crystal & symmetry & functional & result \\
\hline
RbSnH$_{3}$ & Pnma, orthorhombic & r2SCAN meta-GGA & density of states effective mass for electrons 0.80 m_e; CB effective density of states at 300 K 1.8e+19 cm^-3; energy difference between the first and second conduction bands 0.13 eV; m$_{h}$ 2.0 m_e; effective hole mass for density of states calculations 4.7 m_e; N$_{v}$ at 300 K 2.5e+20 cm^-3 \\
NaScSn2Cl8 & P2/m & r²SCAN+rVV10 & density of states effective mass for electrons 2.6 m_e; CB effective density of states at 300 K 1.1e+20 cm^-3; energy difference between the first and second conduction bands 0.14 eV; m$_{h}$ 1.3 m_e; effective hole mass for density of states calculations 1.8 m_e; N$_{v}$ at 300 K 5.9e+19 cm^-3 \\
K$_{2}$TlRhBr$_{6}$ & R$\bar{3}$, rhombohedral & r²SCAN+rVV10 & density of states effective mass for electrons 4.0 m_e; CB effective density of states at 300 K 2e+20 cm^-3; energy difference between the first and second conduction bands 0.00 eV; m$_{h}$ 5.1 m_e; effective hole mass for density of states calculations 10 m_e; N$_{v}$ at 300 K 8.2e+20 cm^-3 \\
KVMoF$_{6}$ & P312, trigonal & r²SCAN+U & density of states effective mass for electrons 0.58 m_e; CB effective density of states at 300 K 1.1e+19 cm^-3; energy of the next same-spin conduction band above the lowest conduction band 0.25 eV; energy distance to the bottom of the conduction band of opposite spin 0.02 eV; effective hole mass for density of states calculations 48 m_e; N$_{v}$ at 300 K 8.5e+21 cm^-3 \\